* In2Te5 [I4/m], holes: r²SCAN with spin–orbit coupling (remark: The undoped crystal's own electrons and holes change the coefficient by 10 μV/K or more up to 10¹⁸ per cm³ at 900 K, and the second set's often at heavier doping and lower temperature too. Those values hang on the gap, and on giving electrons and holes the same relaxation time. r2SCAN usually makes a gap too narrow. HSE06 gives these bands a gap of 1.45 eV) highest power factor over relaxation time (300 K) 26 ×10¹⁰ W/(m K² s), highest power factor over relaxation time (600 K) 47 ×10¹⁰ W/(m K² s), highest power factor over relaxation time (900 K) 55 ×10¹⁰ W/(m K² s)
* TlSb4F13 [I-4], electrons: r²SCAN with spin–orbit coupling Seebeck coefficient at 300 K (doping 1e+18 per cm³) -551 μV/K, Seebeck coefficient at 300 K (doping 1e+19 per cm³) -354 μV/K, Seebeck coefficient at 300 K (doping 1e+20 per cm³) -172 μV/K, Seebeck coefficient at 300 K (doping 1e+21 per cm³) -73 μV/K
* B2 ScIr [Pm3̄m]: r²SCAN rms displacement along one axis at 0 K (Sc) 0.041 Å, rms displacement along one axis at 0 K (Ir) 0.029 Å
* Ag4HfSe4 [I-42m]: r²SCAN and r²SCAN+rVV10 electronic permittivity 6.66, ionic permittivity 2.09, refractive index 2.58, birefringence 0.047, reflectance below the gap 0.195, electronic polarisability 35.7 Å³ per formula unit